AlGa₄Cu₃La₂ (P-4m2, No. 115), neutral vacant Ga site (site 2 of 3), 30 atoms per supercell by r2SCAN meta-GGA => mean outward shift of the defect site's first shell of neighbours -0.025 Å, largest shift of a host atom 0.173 Å